Calculated properties

Formula	Symmetry	Functional	Remark	Magnetic moment per atom [μ_B/atom]
monoclinic Mn₂GeTaSe₆	Pm	r²SCAN+rVV10	-	0.00
tetragonal zircon bismuth orthovanadate	-	r²SCAN	-	0.00
GaHf3N5	C2/m	r²SCAN	-	0.00
InAlO	Pm	r²SCAN	-	0.00
orthorhombic VTi₂Li₂N₅	Cmc2₁	r²SCAN	-	0.00
orthorhombic W₂ZnO₅	Cmmm	r²SCAN	-	0.00
Ti2VMoTe5	P-1	r²SCAN+rVV10	-	0.03
orthorhombic CoSr₂TeSe₅	Pnma	r²SCAN	-	0.00
Hf2SiN4	Pca21	r²SCAN	-	0.00
hexagonal Mg₃SbP	P6₃cm	HSE06+D3	-	0.00
NiIr2	Immm	r²SCAN	-	0.00
rhombohedral ZrMnO₃	R3c	r²SCAN	-	0.00
triclinic SiSeF₈	P1̄	r²SCAN+rVV10	-	0.00
hexagonal Y₅C	P6̄m2	r²SCAN	-	0.08
TaMn	Pm-3m	r²SCAN	-	0.00
tetragonal Pd₂Co₂Fe	I4/mmm	r²SCAN	-	1.54
orthorhombic TiAsO₃	Pmm2	r²SCAN+U+rVV10	-	0.00
Tl5Gd3O12	R-3	r²SCAN	the magnetic order is undecided	0.00
NaScTe2	R-3m	r²SCAN	-	0.00
CuNiFeKrS4	P21/m	r²SCAN+rVV10	-	0.00
monoclinic Co₂BiYSe₅	C2	r²SCAN+rVV10	-	0.00
rhombohedral Y₂Ca₂O₅	R3̄m	r²SCAN	-	0.00
orthorhombic OsFeO₄	Cmmm	r²SCAN	-	0.40
Co2Rh4Be3Al2	I4/mmm	r²SCAN	the magnetic order is undecided	0.00
tetragonal NiBO₂	I4̄2d	r²SCAN+U	-	0.25
hexagonal NiZnY₂Se₅	P6₃/mmc	r²SCAN+rVV10	-	0.00
monoclinic CuV	P2₁/m	GGA-PBEsol	-	0.00
orthorhombic TiGaO₃	Pbca	r²SCAN+U	-	0.00
rhombohedral ZnGeSb₂	R3m	r²SCAN+D4	-	0.00
monoclinic WRb₄S₅	P2₁/m	r²SCAN	-	0.00
monoclinic Y₁₁Sb₅O₂₈	Pm	r²SCAN	-	0.00
orthorhombic Lu₃O₄	Pnma	r²SCAN	-	0.00